- the gas-phase abstraction Pt(MeCp)(CH3)3 + H → Pt(cyclo[C(CH2)CHCHCHCH])(CH3)3 + H2: ωB97X-D3(BJ) reaction entropy change ΔS at 298 K and a pressure of 1 bar 17.7 J/(mol K)
- gas-phase reaction Ti(iBu)(OMe)3 → Ti(OMe)3 + iBu: PBE0-D3(BJ) molar reaction entropy Δ_rS_m at 298 K and 1 bar 209 J/(mol K)
- Ir(Me-amd)(CO)2 + HCl → IrCl(CO)2 + HMe-amd (gas phase), HMe-amd: N,N'-dimethylacetamidine, Me-amd: N,N'-dimethylacetamidinate: ωB97X-D3(BJ) reaction entropy change ΔS at 298 K and a pressure of 1 bar 43.5 J/(mol K), ΔZPE of reaction 12.0 kJ/mol
- gas-phase reaction ZrCpBr3 → ZrCpBr2 + Br: PBE0-D3(BJ) (remark: not checked against measurements) molar reaction entropy Δ_rS_m at 298 K and 1 bar 137 J/(mol K)
- gas-phase protolysis WH2Cp2 + CH3CH2OH → WH2(CH3CH2O)Cp + CpH: ωB97X-D3(BJ) reaction entropy change ΔS at 298 K and a pressure of 1 bar 39.1 J/(mol K), ΔZPE of reaction -7.2 kJ/mol
- reaction of InF3 with HBr to form InBrF2 and HF in the gas phase: ωB97X-D3(BJ) reaction entropy change ΔS at 298 K and a pressure of 1 bar 3.7 J/(mol K), ΔZPE of reaction 5.9 kJ/mol
- reaction of Zr(NH2)3Cl with NH3 to form Zr(NH2)4 and HCl in the gas phase: ωB97X-D3(BJ) reaction entropy change ΔS at 298 K and a pressure of 1 bar 4.8 J/(mol K), ΔZPE of reaction -13.2 kJ/mol
- formation of MoOCl2 and SiCl4 from MoOCl3 and SiCl3 via gas-phase abstraction: ωB97X-D3(BJ) reaction entropy change ΔS at 298 K and a pressure of 1 bar -26.5 J/(mol K), ΔZPE of reaction 1.8 kJ/mol
- the gas-phase protolysis GeH2Cl2 + H2 → GeH3Cl + HCl: ωB97X-D3(BJ) reaction entropy change ΔS at 298 K and a pressure of 1 bar 19.7 J/(mol K), ΔZPE of reaction 6.9 kJ/mol
- vapor-phase ligand metathesis of Pt(CH3)2F4 with Al(CH3)3 giving Pt(CH3)3F3 and Al(CH3)2F: ωB97X-D3(BJ) (remark: a species has a lower, rearranged form) reaction entropy change ΔS at 298 K and a pressure of 1 bar 1.6 J/(mol K), ΔZPE of reaction 10.2 kJ/mol
- formation of Ga(C2H4)(C2H5)2 and CH4 from Ga(C2H5)3 and CH3 via gas-phase abstraction: ωB97X-D3(BJ) reaction entropy change ΔS at 298 K and a pressure of 1 bar -11.4 J/(mol K), ΔZPE of reaction 8.2 kJ/mol
- reaction of SiF4 with HN(CH3)2 to form SiF3N(CH3)2 and HF in the gas phase: ωB97X-D3(BJ) reaction entropy change ΔS at 298 K and a pressure of 1 bar -6.4 J/(mol K), ΔZPE of reaction -8.3 kJ/mol
- gas-phase reaction of ReCl5 with CH3CH(CH3)OH to form Re(CH3CH(CH3)O)Cl4 by proton transfer and HCl elimination: ωB97X-D3(BJ) reaction entropy change ΔS at 298 K and a pressure of 1 bar -22.7 J/(mol K), ΔZPE of reaction -10.1 kJ/mol
- vapor-phase ligand metathesis of SiHCl3 with SiH4 giving SiH2Cl2 and SiH3Cl: ωB97X-D3(BJ) reaction entropy change ΔS at 298 K and a pressure of 1 bar 18.9 J/(mol K), ΔZPE of reaction 3.7 kJ/mol
- the gas-phase insertion SiCl(CH3)3 + GeH2 → CH3GeH2SiCl(CH3)CH3: ωB97X-D3(BJ) reaction entropy change ΔS at 298 K and a pressure of 1 bar -138.7 J/(mol K), ΔZPE of reaction 14.0 kJ/mol
- gas-phase addition Mo((CH3)3CN)2Cl2 + NH3 → Mo((CH3)3CNH)((CH3)3CN)(NH2)Cl2: ωB97X-D3(BJ) reaction entropy change ΔS at 298 K and a pressure of 1 bar -165.7 J/(mol K), ΔZPE of reaction 13.1 kJ/mol
- gas-phase protolysis SiH(CH3)3 + CH3C(O)OH → SiH(CH3)2(OC(CH3)(O)) + CH4: ωB97X-D3(BJ) reaction entropy change ΔS at 298 K and a pressure of 1 bar -24.6 J/(mol K), ΔZPE of reaction -3.2 kJ/mol
- addition VOCl3(g) + HI(g) → V(OH)Cl3I(g): ωB97X-D3(BJ) reaction entropy change ΔS at 298 K and a pressure of 1 bar -141.0 J/(mol K), ΔZPE of reaction 14.2 kJ/mol
- gas-phase oxygen transfer Ir(Me-amd)(CO) + N2O → IrO(Me-amd)(CO) + N2, Me-amd: N,N'-dimethylacetamidinate: ωB97X-D3(BJ) reaction entropy change ΔS at 298 K and a pressure of 1 bar 2.9 J/(mol K), ΔZPE of reaction -9.5 kJ/mol
- vapor-phase ligand metathesis of MoHCl4 with AlH3 giving MoH2Cl3 and AlH2Cl: ωB97X-D3(BJ) reaction entropy change ΔS at 298 K and a pressure of 1 bar 27.7 J/(mol K), ΔZPE of reaction 0.5 kJ/mol
- reaction of Pt(CH2CHCH2)2 with HI to form Pt(CH2CHCH2)I and CH3CHCH2 in the gas phase: ωB97X-D3(BJ) reaction entropy change ΔS at 298 K and a pressure of 1 bar 53.3 J/(mol K), ΔZPE of reaction 10.9 kJ/mol
- the gas-phase insertion SnCl2 + SiF2 → Sn(SiClF2)Cl: ωB97X-D3(BJ) reaction entropy change ΔS at 298 K and a pressure of 1 bar -155.1 J/(mol K), ΔZPE of reaction 7.3 kJ/mol
- insertion MoO2Cl2(g) + GeH2(g) → MoO2(GeH2Cl)Cl(g): ωB97X-D3(BJ) reaction entropy change ΔS at 298 K and a pressure of 1 bar -141.7 J/(mol K), ΔZPE of reaction 13.2 kJ/mol
- vapor-phase ligand metathesis of Ta(CH3O)2(CH3)3 with Al(CH3)3 giving Ta(CH3O)(CH3)4 and Al(CH3O)(CH3)2: ωB97X-D3(BJ) reaction entropy change ΔS at 298 K and a pressure of 1 bar 7.2 J/(mol K), ΔZPE of reaction 0.7 kJ/mol
- reaction of In(NH2)F2 with NH3 to form In(NH2)2F and HF in the gas phase: ωB97X-D3(BJ) reaction entropy change ΔS at 298 K and a pressure of 1 bar -6.4 J/(mol K), ΔZPE of reaction -4.6 kJ/mol
- the gas-phase ligand exchange Cu(acac)2 + SiH2I2 → Cu(acac)I + SiH2IOC(CH3)(CHC(CH3)(O)), acac: acetylacetonate: ωB97X-D3(BJ) reaction entropy change ΔS at 298 K and a pressure of 1 bar 18.7 J/(mol K), ΔZPE of reaction 3.2 kJ/mol
- the gas-phase protolysis AlH(CH3)I + HI → AlHI2 + CH4: ωB97X-D3(BJ) reaction entropy change ΔS at 298 K and a pressure of 1 bar -23.8 J/(mol K), ΔZPE of reaction 13.1 kJ/mol
- gas-phase protolysis PtH2(CH3)Cp + H2 → PtH3Cp + CH4: ωB97X-D3(BJ) reaction entropy change ΔS at 298 K and a pressure of 1 bar 34.2 J/(mol K), ΔZPE of reaction 13.8 kJ/mol
- the gas-phase insertion SiH(N(CH3)2)3 + SiCl2 → CH3N(CH3)Si(N(CH3)2)(SiHCl2)N(CH3)CH3: ωB97X-D3(BJ) reaction entropy change ΔS at 298 K and a pressure of 1 bar -173.0 J/(mol K), ΔZPE of reaction 6.3 kJ/mol
- gas-phase abstraction Ru(cod)(CO)3 + Cl → Ru(cyclo[CH2CH2CHCHCH2CHCHCH])(CO)3 + HCl, cod: 1,5-cyclooctadiene: ωB97X-D3(BJ) reaction entropy change ΔS at 298 K and a pressure of 1 bar 30.7 J/(mol K), ΔZPE of reaction -18.5 kJ/mol
- the gas-phase protolysis MoO2I2 + HN(CH3)2 → MoO2(N(CH3)2)I + HI: ωB97X-D3(BJ) reaction entropy change ΔS at 298 K and a pressure of 1 bar -17.6 J/(mol K), ΔZPE of reaction -14.3 kJ/mol
- the gas-phase oxidative addition RhCl(CO) + HF → RhHClF(CO): ωB97X-D3(BJ) reaction entropy change ΔS at 298 K and a pressure of 1 bar -127.1 J/(mol K), ΔZPE of reaction 4.3 kJ/mol